DFT results

Within HSE06, the (100) intermetallic Ca₈RhAg₂ surface in #12 (8.7 Å film) is found to have a density of states within about 0.2 eV of the Fermi level of 0.491 states/eV per atom.

Within HSE06, the (11-20) surface of CoAg2Cu in R3m (4.1 Å film) is found to have a density of states within about 0.2 eV of the Fermi level of 0.258 states/eV per atom, a spin polarisation near the Fermi level of 5.07 % and a largest spin moment on one atom of 2.199 μB.

the (110) intermetallic Ru₂PtCuAl₂ surface in #123 (6.4 Å film) was studied in HSE06, where its density of states within about 0.2 eV of the Fermi level equals 0.601 states/eV per atom.

Within PBEsol, the (010) intermetallic NbWMo₄ surface in #35 (4.5 Å film) is found to have a density of states within about 0.2 eV of the Fermi level of 1.035 states/eV per atom.

Within PBEsol, the (010) surface of MgCdTe2 in C2/m (6.3 Å film) (remark: doubtful) is found to have a density of states within about 0.2 eV of the Fermi level of 0.285 states/eV per atom.

A (100) slab of Ta₂Ru₅As (tantalum ruthenium arsenide) in #55 (13.5 Å film) was studied in r²SCAN+D3(BJ)-ATM, where its density of states within about 0.2 eV of the Fermi level equals 0.558 states/eV per atom.

A (001) slab of AuSn₃Sb (gold tin antimonide) in #14 (5.9 Å film) was studied in HSE06 (remark: doubtful), where its density of states within about 0.2 eV of the Fermi level equals 0.440 states/eV per atom.

Within r²SCAN, the (110) intermetallic Mg₃Y₂Sc surface in #123 (10.4 Å film) is found to have a density of states within about 0.2 eV of the Fermi level of 1.376 states/eV per atom.

A (100) slab of BaCoSi₂ (barium cobalt silicide) in #59 (5.8 Å film) was studied in LDA, where its density of states within about 0.2 eV of the Fermi level equals 0.791 states/eV per atom.

GdAu₂Si₂ (gadolinium gold silicide) in #139 was studied in PBEsol, where its density of states within about 0.2 eV of the Fermi level equals 0.337 states/eV per atom, its spin polarisation near the Fermi level equals -24.60 % and its largest spin moment on one atom equals 6.949 μB.

Within HSE06, the (10-11) intermetallic Au₄Zn surface in #166 (10.0 Å film) is found to have a density of states within about 0.2 eV of the Fermi level of 0.293 states/eV per atom.

Within PBEsol, a (001) slab of Ni₈Sb (nickel antimonide) in #139 (5.4 Å film) (remark: doubtful) is found to have a density of states within about 0.2 eV of the Fermi level of 1.584 states/eV per atom and a spin polarisation near the Fermi level of -59.55 %.